Calculated properties

Calculations on an O atom (bonded to 1 In and 2 Ga; to 2 In and 1 Ga without the defect; 3.74 Å from the defect) at interstitial H (charge +1; as a hydroxyl; nearest metals Ga at 2.2 Å, Zn at 2.3 Å, Zn at 2.4 Å, In at 3.1 Å and Ga at 3.1 Å) in low-density amorphous InGaZnO4 (4.75 g/cm³) with HSE06 on r2SCAN geometries (remark: such values missed their lab check; a learned potential made the glass; includes a lasting rearrangement of the glass) yield a quadrupole coupling C_Q of ¹⁷O of 5.68 MHz.